DFT results

BEEF-vdW gives Cr3NPt in Pm-3m, cubic (remark: not the ground state; doubtful) a calculated band gap of 0.00 eV.
DFT-LDA predicts that Ge2Se3Sn2Te in Pm, monoclinic (+1.5% [010] uniaxial strain) has a calculated band gap of 0.50 eV.
vdW-DF-C09 gives Fe3MoSi2 in P4/mmm, tetragonal (-0.8% [001] uniaxial strain) a calculated band gap of 0.00 eV.
HSE06 hybrid DFT predicts that Ag2CaSn3 in P6/mmm, hexagonal has a calculated band gap of 0.00 eV.